DFT results

Formula, Space group, System, Functional, Remark, Result
hexagonal In3 Rh2 Ti3, P-62m, -, HISS, -, density of electronic states g(E) within roughly 0.4 eV on either side of the Fermi level 0.288 states/eV per atom
trigonal Au1 Co3 Sn2, P-3m1, -, HSE06, doubtful: it includes the strain energy of another functional's geometry, E_f 0.1 eV per atom
MgHf3Pd12, P4/mmm, "neutral Hf vacancy (site 2 of 2), 32-atom cell", r2SCAN, doubtful, density of electronic states g(E) within roughly 0.4 eV on either side of the Fermi level 0.617 states/eV per atom
monoclinic K2 Li2 Te4 Zr1, C2, "point defect Y_Zr, 1 out of 4", DD-RSH-CAM, doubtful, net magnetic moment of the simulation cell (spin only) 1 μ_B
Ca1 Cu1 P2, -, "(100) surface slab, thickness ≈ 10 Å, indices referred to the ordered cell, La substituted for the outermost Ca", HSE06, -, work function 4.1 eV
Hf1 S6 Sn1 Zr1, -, free-standing 2D crystal, r2SCAN, -, lattice parameter along the a axis 6.374 angstrom; thickness d from the bottommost to the topmost atom 2.893 angstrom
rhombohedral Ca2 Ir3 O8, R-3m, "point defect Ag_Ca, 1 out of 4", LDA, doubtful: it includes the strain energy of another functional's geometry, substitution energy 7.0 eV
monoclinic Pb3 S1 Te2, C2/m, -, HSE06, -, computed E_gap 0.9 eV
monoclinic C1 Ga2 La2 Ru2, C2/m, -, PBEsol, -, E_f -0.5 eV per atom
In3GaAs4, Amm2, "Ge substituting for Ga, 1 in 4", HSE06, -, computed energy of the lowest unoccupied state relative to the highest occupied state 0.000 eV
Mg2Cd3Se2Te3, Imm2, "(010) surface, 6.7 Å film", PBEsol, -, computed E_gap 1.5 eV
monoclinic Ga1 In5 Sb6, P2, "point defect Ga_In× (site 3 of 3), 24-atom supercell", HSE06, -, computed energy of the lowest unoccupied state relative to the highest occupied state 0.160 eV